amorphous SiO2 with 4.1 OH/nm², band of the torsion of OH bonded to Si (mixed with the rock of CH3 bonded to N; the higher in wavenumber of 2 such; one mode per cell) at the reacting site after the step O-H* + SiMe3(NMe2) → O-SiMe2(NMe2)* + CH4, 1.5 nm² cell by r2SCAN+rVV10 (remark: not checked against measurements; one small patch, and a learned potential made the glass; noisy force constants; the product may have lower forms) => IR band intensity per simulation cell (electric field along the surface normal) 5.4 km/mol
NH2/NH-terminated β-Si3N4(0001) (6.0 NH2 nm⁻², 6.0 NH nm⁻²), band of the bend of NH bonded to two Si (mixed with the umbrella of CH3 bonded to Si; one mode per cell) at the reacting site after the step N-H* + SiMe3(NMe2) → N-SiMe2(NMe2)* + CH4, 1.5 nm² cell by DFT-PBEsol (remark: not checked against measurements; the product may have lower forms; rough, from few k-points) => IR intensity per cell summed over both in-plane directions 52 km/mol
otherwise hydrogen-terminated Si(110) surface, band of the bend of GeH bonded to three Si (2 modes per cell) at the reacting site before the step Cl* + H* → HCl(g) (at two bonded surface atoms (Si-Cl and Ge-H)), 1.3 nm² cell by rev-vdW-DF2 (remark: not checked against measurements) => IR band intensity per simulation cell (electric field along the surface normal) 1.4 km/mol
Ge(100)-(2×1) with 0.5 ML OH and 0.5 ML H (one of each on every dimer, OH all on one side of the row), band of the antisymmetric deformation of CH3 bonded to N (12 modes per cell) at the reacting site after the step O-H* + Hf(NMe2)4 → O-Hf(NMe2)3* + HNMe2, 1.3 nm² cell by DFT-PBEsol (remark: not checked against measurements; the product may have lower forms) => IR band intensity per simulation cell (electric field along the surface normal) 24 km/mol
bare GaAs(110), band of the Hf-Cl stretch of Cl bonded to Hf (the higher in wavenumber of 2 such; one mode per cell) at the reacting site after the step HfCl4 → HfCl3* + Cl*, 1.4 nm² cell by rev-vdW-DF2 (remark: not checked against measurements; the product may have lower forms) => IR band intensity per simulation cell (electric field along the surface normal) 24 km/mol
clean Si0.25Ge0.75(001)-2×1, band of the antisymmetric Si-H stretch of SiH3 bonded to Si (one mode per cell) at the reacting site after the step SiH4(g) → SiH3* + H* (at the two atoms of one dimer (bare Si and bare Si)), 2.5 nm² cell by DFT-PBEsol (remark: not checked against measurements; the product may have lower forms; rough, from few k-points) => IR intensity per cell summed over both in-plane directions 100 km/mol
hydroxylated α-Al2O3(0001) surface with 15.3 bridging OH groups per nm², band of the Hf-Cl stretch of Cl bonded to Hf (one mode per cell) at the reacting site after the step O-H* + O-HfCl3* → (O)2HfCl2* + HCl (earlier: HfCl4 binds at O-H and loses Cl as HCl), 1.4 nm² cell by rev-vdW-DF2 (remark: not checked against measurements; the product may have lower forms; less sure, as it couples to atoms that were held) => IR band intensity per simulation cell (electric field along the surface normal) 9.5 km/mol
OH/H2O-terminated GaN(0001) (3:1 ratio, all surface Ga atoms capped), band of the O-H stretch of hydrogen-bonded OH2 bonded to Ga (the 4th highest in wavenumber of 5 such; 2 modes per cell), 1.0 nm² cell by r2SCAN+rVV10 (remark: not checked against measurements; the slab has an unscreened polarization field) => IR band intensity per simulation cell (electric field along the surface normal) 2.9 km/mol
hydroxylated monoclinic HfO2(-111), with 2.3 terminal OH and 2.3 bridging OH per nm², band of the antisymmetric deformation of CH3 bonded to Si (6 modes per cell) at the reacting site after the step O-H* + SiMe3Cl → O-SiMe3* + HCl, 1.3 nm² cell by r2SCAN+rVV10 (remark: not checked against measurements; the product may have lower forms) => IR band intensity per simulation cell (electric field along the surface normal) 5.9 km/mol